Task: estimate the PBEsol ΔSCF on r2SCAN+rVV10 geometries result for a surface Mo atom (bonded to 10 Mo, and to 2 C of the adsorbate; 0.1 Å above the adsorbate-free surface's top heavy atom) beside intact adsorbed aniline on bare (110)-oriented molybdenum surface (coverage 0.89 per nm²) (remark: its lab check passed, but had no case like this).
Answer: core-level Mo 3d5/2 binding energy (from the Fermi level, calibrated to one measured line) 227.79 eV and core-level Mo 3d5/2 binding-energy shift (relative to the substrate's own line) -0.10 eV